Compound & Symmetry & System & Method & Remark & Result \\
\hline
Pd₄MoW & P4/mmm & - & EAM (force field) & without LO-TO splitting & maximum zone-center phonon frequency (no LO-TO splitting) 198 cm-1 \\
Ti3NbRu4 & P4/mmm & (110) surface, 10.8 Å film & r2SCAN+rVV10 & - & calculated band-gap energy 0.0 eV \\
Rh₆WMg & P4/mmm & molybdenum substituting for tungsten, 1 in 4 & HSE06 & - & ΔE_sub 0.2 eV \\
GaZnTi & P6₃/mmc & - & mBEEF & doubtful: it includes the strain energy of another functional's geometry & formation energy -0.4 eV/atom \\
FeNbTi₂ & Cmmm & - & HSE06 & - & calculated band-gap energy 0.0 eV \\
Al₅Ba₅P & P6̄m2 & neutral barium vacancy (9-fold site), 44-atom cell & MS-PBEl & - & average DOS within approximately ±0.4 eV of the Fermi level 0.296 states/eV per atom \\
Pd₉MnSc₂ & P4/mmm & neutral interstitial oxygen atom, 24-atom cell & r2SCAN & - & average DOS within approximately ±0.4 eV of the Fermi level 0.614 states/eV per atom; spin polarization near the Fermi level -4.15 %; net spin magnetic moment per cell 9.536 μ_B; maximum local spin moment 4.302 μ_B \\
Pt & - & (10-10) film, about 10 Å thick & LDA & - & work function Φ 5.9 eV \\
Mo₂BaF₈ (010) surface & Immm & 4.2 Å film & r2SCAN & not the ground state & magnetic moment 0.5 μB per atom \\
Ag₅Au₆Ge (010) surface & C2/m & 8.6 Å film & HSE12s & doubtful: it includes the strain energy of another functional's geometry & E_surf 0.9 J m⁻² \\
Co₈NbTa₂Ti & Pmm2 & neutral cobalt vacancy (site 3 of 4), 24-atom cell & PBEsol & - & average DOS within approximately ±0.4 eV of the Fermi level 1.406 states/eV per atom; spin polarization near the Fermi level -2.27 %; net spin magnetic moment per cell 1.172 μ_B; maximum local spin moment 0.171 μ_B \\
HfTa2C2 & Immm & neutral Ta-on-Hf antisite, 35-atom cell & r2SCAN & - & average DOS within approximately ±0.4 eV of the Fermi level 0.310 states/eV per atom \\